Computed values

DFT (r2SCAN) run on a-InGaZnO (In:Ga:Zn = 3:1:1), In atom (bonded to 6 O; 2.65 Å from the defect) at interstitial H (charge +1; as a hydroxyl; nearest metals Zn at 2.3 Å, In at 2.6 Å, In at 2.6 Å, In at 2.6 Å and In at 3.0 Å) (remark: not checked against measurements; a learned potential made the glass; the structure isn't a minimum in HSE06; includes a lasting rearrangement of the glass; without the cell's charged background, about 0.2 eV higher per unit of positive charge; with the core hole its sign may differ) finished: initial-state ΔBE(In 1s) vs. the In mean in the defect-free film = 0.20 eV, initial-state chemical shift of the In 1s XPS binding energy from the same atom's defect-free value = 0.29 eV
r²SCAN+rVV10//rev-vdW-DF2 run on reaction Al(N(CH3)2)* + H* → Al* + HN(CH3)2* on Al/Cu-terminated θ-CuAl2(101) (remark: this method puts whole depositions too far uphill) finished: ΔE_rxn (species adsorbed separately) = 0.23 eV
LAK on r²SCAN geometries run on a-InGaZnO4 (cooling rate 270 K/ps), O vacancy holding one H (charge 0; as H on metal; the missing O was bonded to 2 In and 1 Ga; nearest metals Ga at 1.9 Å, In at 2.3 Å, Zn at 2.7 Å, In at 2.7 Å and In at 3.6 Å) (remark: not checked against measurements; a learned potential made the glass; it may ionize in a larger cell; this form is never the stable one in HSE06) finished: standard deviation of the full EPR spectrum due to In, Ga and H hyperfine splittings = 175.4 mT, rms EPR linewidth ΔB_rms (whole pattern, In, Ga and H hyperfine structure, top-contributing nucleus left out) = 22.9 mT, spin PR (fraction of the ~170-atom supercell) = 0.021
r²SCAN+rVV10 run on RuCp2 adsorbed on Ge(111), with one H on each top Ge atom, coverage 0.80 per nm², intact finished: adsorption-induced deformation energy of the surface = 0.00 eV, adsorbate strain energy (distortion/interaction analysis) = 0.00 eV, interaction energy of the strained adsorbate and surface in the distortion/interaction analysis = -0.42 eV, E_c^nl contribution to E_ads = -0.35 eV
HSE06-D3(BJ) on r²SCAN+rVV10 geometries run on HfSSe on GaSe with the S plane at the interface (S-Hf-Se upward), AbbA AcB stacking, sites lettered from the bottom, anions in capitals, strained to a common lattice (remark: not checked against measurements; sensitive to the layer spacing, which this method didn't relax) finished: sliding energy relative to the AbbA BaC registry = 96.09 meV per unit cell
optB88-vdW on rev-vdW-DF2 geometries run on bare MgO(100), ordered monolayer of the thiol C4H10S (R-SH → RS* + H*, R = butyl, H* on a surface anion), 3.25 molecules per nm², 2 per cell (remark: this kind of calculation missed its lab check; such changes were mostly too negative; protons moved, so the layer isn't quite the equation's product) finished: work function change upon coating (vacuum level shift, no band bending) = 0.56 eV
DD-PBE0 on HSE06 geometries run on orthorhombic disilicon dinitride oxide (space group #36), Co dopant on a Si site, charge 0, spin 5/2, about C1 symmetry, nucleus: Si with 1 O at 1.62 Å and 3 N at 1.71 to 1.73 Å, 2.98 Å from the atom with the most spin (remark: the isotropic part lacks core polarization) finished: isotropic part of the ²⁹Si hyperfine tensor = -0.85 MHz, b(²⁹Si) (A∥ = a + 2b) = -0.64 MHz
a mean-field microkinetic model on optB88-vdW//rev-vdW-DF2 (worse than guessing on published processes) run on plasma-free ALD of HfSi on the Si-terminated (210) face of HfSi (axes ordered b < c < a) with alternating Hf(N(CH3)2)4 and Si3H8 pulses, Hf(N(CH3)2)4 first, doses: 10 Pa for 2 s then 100 Pa for 10 s, with 5 s purges (remark: this model missed its lab check; growth from the precursor alone may be false; the model has no sink for the precursor's carbon, so any that stays limits growth; saturation is unsure, as dense layers rebuild the surface; no growth of HfSi, with solid C favoured; that may be false, as this functional puts deposition too far uphill) finished: net growth per cycle (GPC) of Hf at 100 °C = 0.00 atoms/nm², net growth per cycle (GPC) of Si at 100 °C = 0.00 atoms/nm², net growth per cycle (GPC) of Hf at 200 °C = 0.00 atoms/nm², net growth per cycle (GPC) of Si at 200 °C = 0.0091 atoms/nm²
PBE0-D3(BJ)//ωB97X-D3(BJ) run on NbCl5(tetrahydrofuran) → NbCl4(tetrahydrofuran) + Cl• (gas phase), thf: tetrahydrofuran (remark: not checked against measurements) finished: ΔE_diss(0 K) = 2.88 eV
HSE06 on r²SCAN geometries run on In2O3 in the amorphous phase, O atom (bonded to 3 In at 2.10 to 2.12 Å), defect-free, quenched sample 7 (remark: such values missed their lab check; a learned potential made the glass) finished: oxygen-17 quadrupolar coupling C_Q = 5.20 MHz
DFT (r2SCAN) run on gallium(III) arsenide, Be-Li pair (Be_Ga–Li_i), charge 0, C3v symmetry, atom: the defect's Be, with 4 As and 1 Li as neighbours (remark: may depend on the cell's size and k-points) finished: highest local vibrational mode (LVM) frequency with only this atom allowed to move = 546 1/cm, Einstein wavenumber along the intermediate principal axis (all other atoms fixed) = 394 1/cm, ν̃_E (softest axis, all other atoms fixed) = 394 1/cm
hybrid DFT (HSE06) run on near-interfacial O_i defect in an a-Al2O3/a-In3GaZn2O8 stack, 5.0 Å into the amorphous Al2O3 from interface 2, bonded to 2 Al + 1 O at charge 0, bonded to 3 Al at charge -2 (remark: one site in one model; its depth differs with its charge; this method missed its lab check) finished: effective U for charge state -1 = -1.24 eV